First-principles data

compound & functional & remark & work of separation W_sep [J m-2] \\
\hline
TaP (101) (I4_1md) deposited on ZnSnSb2 (110) (I-42d) & r2SCAN+rVV10 & this method failed a lab check: work of separation & 1.63 \\